Relaxed structures from a DFT study of interstitial C near the interface of Al2O3 on 4H-SiC(0001)

They can include metastable forms and reference structures, such as a clean host or a free molecule. Learned potentials proposed many of the starting structures, and made any amorphous part.

A periodic cell (Al100C151H8O162Si150, charge -2), relaxed in HSE06:
571
Lattice="10.6706 11.0892 0 -11.5242 11.0892 0 0.2194 0.2714 24.2736" pbc="T T T"
C -3.356 11.879 0.123
C 7.737 11.875 0.13
C -0.78 3.07 0.217
C -3.791 3.739 0.214
C -4.618 6.649 0.222
C 0.426 8.201 0.208
C -2.426 8.905 0.232
C -5.521 9.62 0.186
C 5.568 9.619 0.191
C -1.21 14.165 0.223
C -4.222 14.832 0.225
C -7.254 15.52 0.185
C 3.848 15.52 0.182
C -5.056 17.74 0.236
C -0.007 19.288 0.214
C 0.041 0.08 0.297
C -7.679 7.508 0.275
C 3.413 7.513 0.301
C -8.522 10.469 0.265
C 2.579 10.473 0.291
C -0.379 11.169 0.289
C -6.36 12.599 0.324
C 4.736 12.6 0.326
C -2.863 19.992 0.265
C 2.204 2.325 0.367
C 1.277 5.226 0.358
C -1.649 5.973 0.429
C 1.781 13.419 0.372
C 0.854 16.316 0.369
C -2.078 17.061 0.434
Si -2.5 2.512 0.794
Si -6.367 6.186 0.768
Si 4.723 6.184 0.778
Si -4.209 8.396 0.789
Si 6.878 8.394 0.803
Si -2.109 10.671 0.85
Si -5.048 11.347 0.806
Si 6.045 11.345 0.813
Si -2.93 13.601 0.794
Si 5.173 14.353 0.849
Si 0.45 1.829 0.886
Si -3.376 5.443 0.906
Si 1.686 7.005 0.873
Si -7.188 9.202 0.902
Si 3.907 9.204 0.922
Si -10.235 9.89 0.885
Si 0.862 9.89 0.892
Si 8.987 10.671 0.867
Si 0.022 12.921 0.879
Si -5.928 14.352 0.852
Si -3.807 16.532 0.912
Si 1.265 18.097 0.868
Si 2.621 4.045 0.998
Si -0.404 4.731 1.047
Si -1.198 7.696 0.985
Si -8.046 12.151 0.983
Si 3.053 12.156 0.997
Si 2.2 15.138 1.004
Si -1.625 18.782 0.996
Si -0.829 15.822 1.055
C -2.509 2.516 2.725
C -6.373 6.22 2.705
C 4.721 6.22 2.712
C -4.203 8.432 2.712
C 6.892 8.433 2.721
C -5.066 11.379 2.726
C 6.03 11.379 2.73
C -2.936 13.604 2.726
C 0.478 1.798 2.779
C 2.602 4.02 2.845
C -3.378 5.466 2.791
C 1.733 6.96 2.779
C -1.231 7.701 2.842
C -7.221 9.199 2.776
C 3.878 9.201 2.791
C -10.195 9.919 2.776
C 0.901 9.917 2.782
C -2.088 10.658 2.752
C 9.009 10.661 2.762
C -8.065 12.141 2.827
C 3.034 12.143 2.837
C 0.052 12.885 2.775
C -5.934 14.354 2.755
C 5.165 14.354 2.753
C 2.179 15.109 2.849
C -3.805 16.556 2.795
C 1.311 18.05 2.774
C -1.656 18.79 2.848
C -0.393 4.735 2.881
C -0.818 15.824 2.884
Si -1.241 1.298 3.396
Si -2.115 4.23 3.435
Si -5.092 4.993 3.392
Si 3.031 5.754 3.417
Si -2.952 7.199 3.411
Si -5.924 7.943 3.36
Si 5.173 7.943 3.366
Si -8.923 8.685 3.412
Si 2.173 8.684 3.417
Si -0.813 9.434 3.42
Si -3.794 10.154 3.378
Si 7.304 10.156 3.383
Si -6.766 10.905 3.413
Si 4.332 10.906 3.422
Si -9.781 11.641 3.419
Si 1.316 11.64 3.421
Si -1.668 12.383 3.392
Si -4.644 13.111 3.365
Si 6.454 13.112 3.367
Si -7.625 13.873 3.434
Si 3.474 13.875 3.439
Si -2.54 15.317 3.434
Si -5.52 16.081 3.392
Si 2.609 16.844 3.418
Si -3.376 18.288 3.413
Si -1.236 20.525 3.422
Si 0.896 3.506 3.461
Si 0.044 6.473 3.463
Si 0.471 14.593 3.46
Si -0.378 17.561 3.463
C -1.241 1.299 5.293
C 0.898 3.509 5.335
C -2.106 4.244 5.321
C 3.03 5.742 5.308
C 0.04 6.47 5.339
C -2.957 7.207 5.302
C -5.936 7.945 5.269
C 5.166 7.946 5.272
C 2.175 8.683 5.307
C -0.814 9.433 5.307
C -3.802 10.155 5.278
C 7.299 10.159 5.28
C -6.785 10.905 5.295
C 4.316 10.904 5.303
C -9.778 11.642 5.304
C 1.319 11.639 5.306
C -1.668 12.382 5.292
C -4.654 13.117 5.269
C 6.443 13.115 5.271
C -7.635 13.866 5.314
C 3.462 13.863 5.317
C 0.472 14.592 5.332
C -2.529 15.33 5.317
C -5.516 16.085 5.286
C 5.58 16.083 5.287
C 2.606 16.828 5.308
C -0.382 17.556 5.334
C -3.377 18.297 5.301
C 1.747 19.772 5.301
C -1.236 20.526 5.307
Si 0.467 1.781 5.937
Si 2.608 4.013 5.938
Si -0.394 4.741 5.949
Si -3.389 5.486 5.937
Si 4.738 6.229 5.926
Si 1.748 6.963 5.949
Si -1.252 7.707 5.935
Si -4.239 8.435 5.928
Si 6.868 8.439 5.92
Si -7.216 9.177 5.924
Si 3.887 9.176 5.924
Si 0.894 9.913 5.933
Si -2.103 10.657 5.923
Si 9.002 10.662 5.921
Si -5.079 11.393 5.909
Si 6.023 11.392 5.915
Si -8.068 12.136 5.925
Si 3.03 12.135 5.927
Si 0.039 12.867 5.936
Si -2.957 13.606 5.924
Si 8.139 13.609 5.928
Si -5.923 14.359 5.917
Si 5.174 14.357 5.921
Si 2.18 15.1 5.941
Si -0.816 15.828 5.946
Si -3.807 16.573 5.924
Si 4.312 17.316 5.935
Si 1.324 18.049 5.949
Si -1.667 18.797 5.931
Si 0.473 21.005 5.936
C 0.469 1.781 7.813
C 2.607 4.015 7.816
C -0.394 4.742 7.828
C -3.385 5.494 7.82
C 4.738 6.231 7.811
C 1.744 6.957 7.83
C -1.257 7.71 7.813
C -4.251 8.436 7.816
C 6.864 8.441 7.803
C -7.23 9.18 7.809
C 3.88 9.178 7.815
C 0.894 9.903 7.813
C -2.109 10.655 7.809
C 8.998 10.663 7.803
C -5.092 11.396 7.788
C 6.011 11.388 7.797
C -8.073 12.144 7.801
C 3.026 12.132 7.804
C 0.042 12.863 7.814
C -2.961 13.608 7.808
C 8.133 13.61 7.812
C -5.918 14.369 7.797
C 5.173 14.358 7.798
C 2.176 15.093 7.817
C -0.816 15.826 7.824
C -3.797 16.581 7.801
C 4.308 17.312 7.815
C 1.317 18.038 7.823
C -1.666 18.801 7.805
C 0.474 21 7.817
Si 2.18 2.29 8.443
Si -0.826 3.006 8.434
Si 8.57 8.936 8.439
Si -5.528 9.673 8.442
Si 2.596 10.413 8.449
Si -0.39 11.131 8.431
Si -3.4 11.883 8.438
Si 7.705 11.883 8.439
Si -6.363 12.643 8.416
Si 4.739 12.633 8.421
Si 1.755 13.367 8.444
Si -1.251 14.093 8.431
Si -7.203 15.591 8.44
Si -2.092 17.08 8.442
Si -0.808 22.227 8.437
Si 1.317 5.23 8.464
Si -1.679 5.989 8.456
Si -4.674 6.711 8.507
Si 3.452 7.455 8.455
Si 0.45 8.179 8.454
Si -2.553 8.929 8.456
Si 5.589 9.666 8.457
Si -8.499 10.43 8.466
Si -4.216 14.87 8.454
Si 6.867 14.867 8.453
Si 3.888 15.588 8.457
Si 0.896 16.315 8.465
Si -5.074 17.804 8.453
Si 3.025 18.532 8.464
Si 0.044 19.273 8.459
C 2.178 2.313 10.329
C -0.842 2.992 10.307
C -1.663 6.002 10.33
C 3.44 7.451 10.347
C 0.445 8.165 10.345
C -2.57 8.938 10.348
C 8.564 8.943 10.314
C -5.565 9.685 10.327
C -0.389 11.112 10.309
C -3.425 11.876 10.334
C 7.684 11.875 10.333
C 4.738 12.63 10.288
C -6.364 12.673 10.274
C 1.754 13.355 10.348
C -1.261 14.077 10.304
C -7.194 15.588 10.328
C 3.88 15.551 10.32
C -2.075 17.097 10.309
C -5.067 17.8 10.332
C 2.997 18.531 10.324
C -0.806 22.216 10.316
C 1.314 5.218 10.364
C -4.678 6.704 10.398
C 5.579 9.657 10.358
C 2.59 10.417 10.35
C -8.507 10.467 10.377
C -4.193 14.894 10.363
C 6.872 14.881 10.359
C 0.895 16.292 10.369
C 0.044 19.267 10.351
Si 0.472 1.777 10.89
Si -0.422 4.724 10.944
Si 4.754 6.227 10.938
Si -7.274 9.152 10.903
Si 0.886 9.876 10.948
Si -2.119 10.657 10.898
Si 8.995 10.661 10.905
Si -5.168 11.408 10.941
Si 3.05 12.146 10.946
Si 0.033 12.848 10.883
Si -2.97 13.595 10.904
Si 8.114 13.602 10.89
Si -5.89 14.367 10.924
Si 5.167 14.355 10.916
Si 2.2 15.077 10.947
Si -0.841 15.819 10.931
Si 2.624 4.022 10.954
Si -3.352 5.533 11.021
Si 1.731 6.933 10.964
Si -1.278 7.723 10.979
Si -4.313 8.449 11.011
Si 6.869 8.425 10.995
Si 3.87 9.17 10.953
Si 5.971 11.387 10.967
Si -8.047 12.224 11.005
Si -3.745 16.639 11.03
Si 1.322 18.018 10.969
Si -1.672 18.817 10.955
Si 0.473 20.988 10.972
Si 4.246 17.27 11.203
H 0.511 1.725 12.361
H 4.734 6.213 12.426
H 0.046 12.795 12.357
O -0.531 4.626 12.526
O -2.008 10.716 12.533
O 9.081 10.72 12.536
O -0.965 15.759 12.509
O 2.812 4.085 12.614
O 1.795 6.909 12.616
O 6.911 8.293 12.593
O -7.396 9.148 12.557
O 3.774 9.275 12.597
O 0.855 9.656 12.588
O -5.413 11.454 12.562
O 5.767 11.45 12.601
O 3.202 12.216 12.621
O -7.941 12.488 12.614
O -3.03 13.51 12.566
O 8.002 13.56 12.551
O 5.181 14.242 12.588
O -5.824 14.304 12.58
O 2.334 15.03 12.63
O 1.37 17.975 12.633
O -1.779 18.975 12.608
O 0.454 20.786 12.622
O -3.096 5.636 12.654
O -1.401 7.895 12.661
O -3.551 16.819 12.653
H -5.286 7.449 12.894
C -4.504 8.226 12.865
Al -2.945 7.252 13.534
Al -6.436 10.32 13.537
Al 4.258 10.831 13.46
Al -3.421 18.495 13.55
Al -1.721 3.974 13.646
Al -7.374 13.973 13.55
Al 3.587 13.961 13.556
Al 1.944 8.456 13.679
Al -0.934 9.473 13.687
Al -1.906 12.167 13.71
Al 6.479 13.409 13.722
Al -2.105 15.177 13.693
Al 1.647 19.538 13.682
Al -1.334 20.468 13.696
O -4.943 9.248 13.778
Al 9.16 12.038 13.79
Al -4.565 13.409 13.833
Al 2.267 16.532 13.847
Al 2.596 5.361 13.948
O -0.745 2.517 14.114
O -1.123 13.711 14.134
O -0.547 11.147 14.355
O 10.466 11.027 14.46
O -3.515 11.962 14.518
O -3.342 3.716 14.6
O -8.297 9.975 14.639
O 2.684 10.118 14.586
O 7.533 12.073 14.589
O 4.71 12.977 14.618
O -3.685 14.823 14.609
O -2.818 19.958 14.614
O 3.986 4.387 14.708
O 2.864 7.051 14.711
O -2.505 9.153 14.686
O -6.179 13.201 14.729
O 3.563 15.445 14.722
O 2.501 18.149 14.723
O 0.403 8.699 14.765
O 0.09 19.845 14.794
Al -9.977 10.916 14.857
Al 1.134 11.113 14.888
O -9.545 12.625 14.922
O 1.677 12.806 14.883
O 0.916 15.659 14.936
O 1.313 4.46 14.956
Al -4.028 10.317 14.979
Al 0.726 2.707 15.052
O -1.265 5.054 15.071
O 5.145 10.421 15.116
Al 0.349 13.932 15.052
O -1.699 16.304 15.068
O -3.872 17.873 15.245
O -3.206 6.782 15.265
O -5.962 10.667 15.305
Al -3.035 5.057 15.741
Al 6.675 11.146 15.765
Al -3.541 16.192 15.757
Al 0.201 5.395 15.98
Al 3.804 9.587 16.038
Al -0.212 16.577 15.959
Al -7.254 9.64 16.161
Al -6.438 12.281 16.239
Al 4.314 12.446 16.239
Al -3.355 19.438 16.218
Al -2.896 8.314 16.278
Al -7 15.37 16.38
Al 4.053 15.467 16.408
Al 2.859 7.109 16.471
Al 2.465 18.245 16.477
O -0.155 2.343 16.634
O 0.989 6.834 16.608
Al 0.397 8.567 16.585
O -10.491 10.595 16.642
O 0.609 10.712 16.606
O -0.51 13.505 16.624
O 0.597 17.975 16.631
Al -0.018 19.691 16.634
O -3.801 9.851 16.744
O -6.514 8.002 16.808
O 4.522 7.998 16.822
O 2.291 8.847 16.814
O 5.842 15.439 16.763
O -5.207 15.451 16.773
O -8.741 8.85 16.948
O 7.371 9.993 16.891
O 5.976 12.44 16.886
O 3.478 11.091 17.006
O -1.346 8.448 17.135
O -7.61 11.13 17.126
O -7.368 13.773 17.073
O 3.654 13.848 17.14
O 3.304 5.481 17.233
O -1.807 19.516 17.165
O -2.141 5.036 17.345
O -5.035 12.403 17.264
O -2.573 16.176 17.332
O 2.877 16.614 17.271
Al 0.248 0.886 17.524
O 0.408 4.637 17.635
Al -0.157 12.078 17.588
O -0.019 15.793 17.634
O -3.775 7.36 17.707
Al 6.438 14.003 17.692
O -4.226 18.531 17.716
Al -1.021 3.529 17.762
Al 1.922 10.415 17.843
Al -4.633 14.019 17.774
Al -1.428 14.672 17.759
Al -9.16 10.432 17.897
O 8.119 13.689 18.084
Al -5.407 7.832 18.193
Al 5.633 7.774 18.19
O -2.93 13.791 18.194
Al 1.951 5.101 18.393
Al -2.42 6.443 18.376
Al -4.073 10.518 18.435
O -9.7 12.175 18.383
O 1.467 12.164 18.397
Al 1.499 16.256 18.415
Al -2.863 17.574 18.363
O -1.43 11.236 18.505
O 9.667 11.204 18.536
Al -8.182 13.114 18.463
O 0.573 9.089 18.616
Al 2.881 13.196 18.584
Al 7.138 10.303 18.676
O 0.154 20.128 18.653
O -5.568 9.545 18.828
Al -1.243 9.163 18.922
O 5.561 9.468 18.896
Al -1.619 20.149 18.985
O 2.442 3.492 19.161
O -0.787 13.645 19.201
O 1.996 14.638 19.221
O -0.46 2.61 19.263
O 2.74 9.916 19.303
O -1.311 7.302 19.426
O -8.434 10.02 19.431
Al 8.745 12.534 19.397
Al -2.343 12.555 19.426
O 5.758 14.546 19.362
O -5.353 14.578 19.409
O -1.703 18.333 19.446
O -5.69 6.478 19.517
O 5.348 6.48 19.523
O -2.985 9.429 19.471
O 6.951 11.894 19.549
O -6.931 12.274 19.541
O 4.194 12.263 19.487
O 1.71 6.386 19.646
O 8.203 9.312 19.627
O -4.118 11.952 19.65
Al -6.798 10.479 19.674
Al 4.318 10.457 19.665
O 1.281 17.505 19.697
O -2.917 5.481 19.78
Al 1.739 8.422 19.843
O -3.402 16.631 19.775
Al 1.364 19.493 19.846
Al -4.589 5.121 19.937
Al -5.054 16.224 19.96
Al 1.069 2.793 20.07
Al 0.635 13.915 20.135
Al -5.557 13.124 20.444
Al 5.518 13.136 20.453
O -7.698 8.114 20.593
O 3.271 8.072 20.705
Al -1.648 6.323 20.922
O -0.948 9.722 20.901
Al -2.111 17.385 20.937
Al -6.648 6.883 21.045
O -1.305 20.778 20.993
Al 4.409 6.883 21.06
O -9.997 12.435 21.061
O 1.129 12.444 21.066
O 0.727 4.141 21.179
O 9.187 12.222 21.205
O -1.862 12.271 21.221
O 0.26 15.255 21.201
Al -2.642 9.219 21.274
Al 1.53 5.788 21.395
Al 8.515 9.196 21.425
O -6.583 10.306 21.443
O 4.479 10.295 21.432
Al 1.08 16.895 21.432
O 1.315 9.205 21.517
Al -0.345 11.328 21.495
Al 10.736 11.352 21.506
O 0.952 20.114 21.543
O 3.434 5.452 21.61
O -7.073 13.641 21.647
O 4.016 13.637 21.616
O 3.014 16.555 21.607
O -0.038 6.87 21.7
O -2.832 7.431 21.661
O -3.258 18.499 21.727
O -4.623 5.154 21.778
O -4.304 13.443 21.825
O 6.798 13.434 21.793
O -5.077 16.252 21.799
O -0.516 17.911 21.752
O -5.369 7.878 21.865
O 5.699 7.87 21.866
O -1.819 4.716 22.028
Al -8.06 9.318 22.03
O -3.83 10.365 21.972
O 7.245 10.355 21.978
O -2.281 15.787 22.021
Al 2.986 9.329 22.069
Al -8.506 12.53 22.114
Al 2.588 12.526 22.145
Al -3.253 12.037 22.366
Al 7.832 12.024 22.387
Al -3.414 3.969 22.519
Al -0.033 8.542 22.529
Al -5.342 9.6 22.493
Al 5.724 9.588 22.498
Al -3.871 15.054 22.531
Al -0.445 19.605 22.532
Al -4.197 6.799 22.563
Al -7.57 15.137 22.625
Al 3.528 15.153 22.623
Al -4.654 17.881 22.581
Al -0.225 4.187 22.718
Al -0.688 15.307 22.737
O -8.343 10.955 23.04
O -7.568 8.053 23.14
O -1.747 9.133 23.105
O 2.776 10.966 23.07
O -2.179 20.232 23.143
O 2.608 2.804 23.188
O 1.221 5.266 23.215
O 3.515 8.08 23.173
O -11.163 11.429 23.161
O -0.036 11.405 23.151
O 2.202 13.9 23.194
O 0.807 16.343 23.229
H -6.162 12.871 23.505
H 4.932 12.867 23.506
H -1.376 6.281 23.615
H -1.808 17.38 23.62
